First-principles data

Compound & Symmetry & Case & Method & Remark & Result \\
\hline
single-silanol-terminated (101) surface of α-cristobalite SiO$_2$ with a hydroxyl density of 4.9 nm⁻² & - & etch step (*O)2Si(OH)2 + HCOOH(g) → (*O)Si(OCHO)(OH)2 + *OH (HCOOH breaking the Si-O back bond; once the site has reacted with 1 H2O), 1.63 nm² surface cell & transition-state theory on RPBE//r²SCAN+rVV10 & r2SCAN+rVV10 missed its lab check on barriers & log10 of the rate of crossing the barrier in s⁻¹ (from the gas at 1 Torr, per free site, 250 °C) -12.1; log10 of the rate of crossing the barrier in s⁻¹ (from the gas at 1 Torr, per free site, 600 °C) -7.1; log10 of the rate constant of crossing the barrier in s⁻¹ (from the adsorbed state, 25 °C) -13.8; log10 of the rate constant of crossing the barrier in s⁻¹ (from the adsorbed state, 250 °C) -2.7; log10 of the rate constant of crossing the barrier in s⁻¹ (from the adsorbed state, 600 °C) 3.2 \\
cubic Y$_2$O$_3$ & - & silicon at the yttrium position, C1-symmetric defect with net charge -1 & RPBE at r²SCAN's lattice & - & mean distance from Si to 3 O neighbours (for the defect's Si) 1.715 Å \\
AlN in the flat-layer P6_3/mmc-type hexagonal structure (planarity imposed), cation sites 18.8% occupied by Si and 6.25% vacant for charge neutrality & - & 0 GPa, Al$_{36}$Si$_9$N$_{48}$ quasirandom supercell, single configuration & DFT-PBEsol & not checked against measurements & lattice constant a 3.252 Å; lattice constant c 4.156 Å \\
amorphous InGaZnO$_4$ surface bearing 6.9 OH per square nanometre & - & etch step HF(g) → F (on 1 Ga) + H (on 1 O) (HF splitting its H-F bond, starting over Ga and O), 1.16 nm² surface cell & r²SCAN+rVV10 & not checked against measurements; one patch of a glass that a learned potential made; the surface is metastable, as it has a lower form & adsorption energy before reaction (negative if bound) -0.82 eV; reaction energy (from the separated reactants to the product) -0.97 eV \\
amorphous Al2O3 with 7.2 OH per nm² & - & reaction O-H* + Hf(MeCp)2Me2 → O-Hf(MeCp)2Me* + CH4 (Hf(MeCp)2Me2 = dimethylbis(methylcyclopentadienyl)hafnium), 2.22 nm² cell, gas at 10 Pa & transition-state theory on optB88-vdW//r²SCAN+rVV10 & r2SCAN+rVV10 missed its lab check on sticking probabilities; one patch of a glass that a learned potential made; the slab has a lower form & log10 of the reverse rate constant in s⁻¹ (250 °C) -9.4; log10 of the reaction probability per collision (250 °C) 0.0 \\
YSi & Cmcm & substitutional Cl (Cl_Si) in the off-centre configuration & r²SCAN + defect scattering theory & not checked against measurements & residual resistivity in the dilute limit (averaged over directions) 39.1 μΩ cm per at.%; residual resistivity in the dilute limit (along a) 61.2 μΩ cm per at.%; residual resistivity in the dilute limit (along b) 44.6 μΩ cm per at.%; residual resistivity in the dilute limit (along c) 11.6 μΩ cm per at.% \\
CO$_2$ on O/Ir(111) at an O precoverage of 9.7 atoms/nm² & - & surface cell area 1.03 nm² & r²SCAN+rVV10//rev-vdW-DF2 & the same calculation in rev-vdW-DF2 missed its lab check on clean surfaces; the search may have missed a lower arrangement of the layer & adsorption energy (negative if bound) -0.30 eV; change in adsorption energy from the clean surface (positive if weaker) -0.04 eV \\
phosphosilicate glass with one P to eight Si (modelled as Si32P4O74) & - & reaction P-O + HF → P-F + H-O of one molecule with one P-O bond, at one 1.59 Å bond picked for a low product, with the attacked P bonded to 4 O, and the leaving O to 2 P at an angle of 132° to the bond & PBE0-D3(BJ) on r²SCAN+rVV10 geometries & the same calculation in r2SCAN+rVV10 missed its lab check on reaction energies; the glass is a bond-switching model & reaction energy (from the free gas and the empty glass, negative if favourable) -0.57 eV \\
reaction Mo(N(CH3)2)3(NH)* → Mo(N(CH3)2)3* + NH* on Mo/N-terminated β-Mo2N(001) & - & - & harmonic transition-state theory on optB88-vdW//rev-vdW-DF2 & the same calculation in rev-vdW-DF2 missed its lab check on barriers & log10 of the forward rate constant in s⁻¹ (200 °C) 1.9; log10 of the forward rate constant in s⁻¹ (300 °C) 3.9; log10 of the forward rate constant in s⁻¹ (400 °C) 5.3; log10 of the backward rate constant in s⁻¹ (300 °C, per site at unit coverages) 1.8 \\
Ru(0001) with 6.0 Cl/nm² on the terrace & - & etch step *RuOCl + *Cl → RuOCl2(g) (the Ru is an adatom, and takes Cl from the terrace), 1.01 nm² surface cell & RPBE//r²SCAN+rVV10 & not checked against measurements; a higher saddle may lie on the way; the saddle may be that of another motion & activation barrier 0.22 eV; reverse barrier (from the adsorbed products) 0.26 eV \\
Sr-doped orthorhombic Pbcn HfO$_2$ with 3.12% of cation sites doped and charge-compensating O vacancies on 1.56% of O sites & - & lattice-matched to the polar phase's (001) plane under -1% biaxial strain, own minimum-energy orientation, cation disorder from a single Hf$_{31}$SrO$_{63}$ SQS & HSE06 on r²SCAN+rVV10 geometries & not checked against measurements & energy relative to the polar Pca21 film 6.2 meV per formula unit \\
a-In–Ga–Zn–O with cation ratio In:Ga:Zn = 2:1:1 & - & Ga atom (bonded to 4 O; 3.22 Å from the defect) at an O vacancy holding one H (charge -1; as H on metal; the missing O was bonded to 2 In and 1 Ga; nearest metals Ga at 1.5 Å, In at 1.7 Å, In at 2.3 Å, Ga at 3.8 Å and In at 3.9 Å) & HSE06 on r²SCAN geometries & such values missed their lab check; a learned potential made the glass; metals trap two of the electrons, and in HSE06 such forms are almost never as stable as charge +1 & quadrupole coupling C_Q of ⁷¹Ga 17.6 MHz \\